Calculated properties

Compound; Space group; Functional; Cohesive energy with spin-orbit coupling [eV/atom]; measured
LiTa3O8; P21/c; r2SCAN meta-GGA; 6.94; -
cubic HfO2; -; r2SCAN meta-GGA; 7.62; HfO2 (phase not stated): cohesive energy 7.815 eV per atom (heats of formation)
Zn3Ta2O8; C2/c; r2SCAN meta-GGA; 5.68; -
HfS2Cl2; C2/m, monoclinic; r2SCAN+rVV10; 4.63; -
Ir3Si5; P2_1/c, monoclinic; r2SCAN meta-GGA; 5.95; -